First-principles data

substitutional Ru at a lattice site 4.5 Å below the stepped Rh(211) surface was studied in RPBE on rescaled rev-vdW-DF2 geometries (remark: the same calculation in rev-vdW-DF2 missed its lab check on pure metals), where its substitution energy E_sub (Ru on the Rh site, elemental solid reference states) equals 0.05 eV.